Formula	Space group	Theory	Result
CsMnP4O12	P21	r²SCAN+U	minimum P–O interatomic distance 1.46 Å; minimum Mn–O interatomic distance 1.91 Å; minimum Cs–O interatomic distance 2.94 Å
CuLaMgPd	R3m	r²SCAN	minimum Mg–Pd interatomic distance 2.68 Å; minimum Mg–Cu interatomic distance 2.69 Å; minimum La–Cu interatomic distance 2.96 Å
Au8CuPt2	C2/m	r²SCAN	d_NN(Au–Au) 2.81 Å; minimum Cu–Au interatomic distance 2.81 Å; minimum Pt–Au interatomic distance 2.83 Å
Br3C2Gd4	Pnma	r²SCAN	minimum Gd–C interatomic distance 2.44 Å; minimum Gd–Br interatomic distance 2.81 Å
Mn4Ga11	P-1	r²SCAN	minimum Mn–Ga interatomic distance 2.49 Å; d_NN(Ga–Ga) 2.55 Å
S6Sr2UY	P2_1/c	r²SCAN+rVV10	minimum U–S interatomic distance 2.60 Å; minimum Y–S interatomic distance 2.70 Å; minimum Sr–S interatomic distance 2.97 Å
Cl4F2ReTl2	C2/m	r²SCAN+rVV10	minimum Re–F interatomic distance 1.96 Å; minimum Re–Cl interatomic distance 2.36 Å; minimum Tl–F interatomic distance 2.78 Å
Cu7In3Y2	P2/m	r²SCAN	d_NN(Cu–Cu) 2.48 Å; minimum Cu–In interatomic distance 2.59 Å; minimum Y–Cu interatomic distance 2.88 Å
Br5NpTl	C2/c	r²SCAN+rVV10	minimum Np–Br interatomic distance 2.69 Å; minimum Tl–Br interatomic distance 3.29 Å
AgCs3Se2	R-3c	r²SCAN+rVV10	minimum Ag–Se interatomic distance 2.45 Å; minimum Cs–Se interatomic distance 3.61 Å
AuCu2Pt3	Fddd	r²SCAN	d_NN(Pt–Pt) 2.67 Å; minimum Cu–Au interatomic distance 2.72 Å; minimum Pt–Cu interatomic distance 2.72 Å
La4CoGe	C2/c	r²SCAN	minimum La–Co interatomic distance 2.62 Å; minimum La–Ge interatomic distance 3.13 Å
Bi2Cl9Tl3	P321	r²SCAN+rVV10	minimum Bi–Cl interatomic distance 2.59 Å; minimum Tl–Cl interatomic distance 3.13 Å
GeRuY2	P2_1/m	r²SCAN	minimum Ru–Ge interatomic distance 2.54 Å; minimum Y–Ru interatomic distance 2.82 Å
CrNiV6	Cmmm	r²SCAN	minimum V–Cr interatomic distance 2.46 Å; d_NN(V–V) 2.50 Å; minimum V–Ni interatomic distance 2.55 Å
Co3MnNb2	P6_3/mmc	r²SCAN	d_NN(Co–Co) 2.38 Å; minimum Mn–Co interatomic distance 2.40 Å; minimum Nb–Co interatomic distance 2.72 Å
AuLa3N	Pnma	r²SCAN+rVV10	minimum La–N interatomic distance 2.58 Å; minimum La–Au interatomic distance 3.06 Å
Al3C3Hf2W4	C2/c	r²SCAN	minimum W–C interatomic distance 2.06 Å; minimum Hf–C interatomic distance 2.33 Å; d_NN(Al–Al) 2.68 Å
Ca2Pd3ZnGe4	P-4m2	r²SCAN	minimum Pd–Ge interatomic distance 2.46 Å; minimum Zn–Ge interatomic distance 2.55 Å; minimum Ca–Ge interatomic distance 3.21 Å
Co3Cs4F10	P-1	r²SCAN+U	minimum Co–F interatomic distance 1.95 Å; minimum Cs–F interatomic distance 2.93 Å
Ca3TeSe2	Immm	r²SCAN+rVV10	minimum Ca–Se interatomic distance 2.94 Å; minimum Ca–Te interatomic distance 3.04 Å
Al5HfPd2	I4/mmm	r²SCAN	minimum Pd–Al interatomic distance 2.54 Å; minimum Hf–Al interatomic distance 2.88 Å
Cs3KSn2Zn2	Pm	r²SCAN	minimum Zn–Sn interatomic distance 2.57 Å; minimum Cs–Zn interatomic distance 3.86 Å; minimum K–Zn interatomic distance 3.86 Å; minimum Cs–Sn interatomic distance 3.87 Å
Sr2YMnS5	Cmc21	r²SCAN	minimum Mn–S interatomic distance 2.21 Å; minimum Y–S interatomic distance 2.62 Å; minimum Sr–S interatomic distance 2.99 Å
KAuS2	P4/mbm	r²SCAN+rVV10	minimum Au–S interatomic distance 2.36 Å; minimum K–S interatomic distance 3.31 Å
CoCrTi2	Fm-3m	r²SCAN	minimum Ti–Co interatomic distance 2.63 Å; minimum Ti–Cr interatomic distance 2.63 Å
CP2Sc4	Pbam	r²SCAN	minimum Sc–C interatomic distance 2.21 Å; minimum Sc–P interatomic distance 2.64 Å
Ca3Au3Ge	C2/m	r²SCAN	minimum Au–Ge interatomic distance 2.55 Å; d_NN(Au–Au) 2.82 Å; minimum Ca–Au interatomic distance 3.03 Å
AgC2N5	P2_1/c	r²SCAN	minimum C–N interatomic distance 1.16 Å; d_NN(N–N) 1.32 Å; minimum Ag–N interatomic distance 2.23 Å
Ba3NpO9Ti2	P-3m1	r²SCAN+U	minimum Ti–O interatomic distance 1.96 Å; minimum Np–O interatomic distance 2.22 Å; minimum Ba–O interatomic distance 2.84 Å
CuInIrZr	F-43m	r²SCAN	minimum Ir–In interatomic distance 2.80 Å; minimum Zr–Cu interatomic distance 2.80 Å; minimum Zr–Ir interatomic distance 2.80 Å
GeY2	P-62m	r²SCAN	minimum Y–Ge interatomic distance 2.94 Å